Crystal  Space group  Case  Method  Remark  net unpaired spin inside the atomic Voronoi polyhedron [electrons]
4H-silicon carbide  -  defect pair of a vacancy on the Si sublattice and a F-for-C substitution, 4H polytype, charge +2, spin 3/2, on the hexagonal site of Si and the quasi-cubic site of C, about Cs symmetry, nucleus: Si with 4 C at 1.85 to 1.90 Å, 1.85 Å from the atom with the most spin, mean of 2 alike, the lower in isotropic coupling's size of 2 such  r2SCAN on HSE06 geometries  a state with opposed spins is lower; not HSE06's ground state  0.006
diamond cubic Si  Fd-3m  Cd on Si's site, charge 0, spin 1, about C3v symmetry, nucleus: Cd with 4 Si at 2.47 to 2.58 Å, part of the defect, 2.57 Å from the atom with the most spin  DD-PBE0 on HSE06 geometries  the ground state is unsure  0.220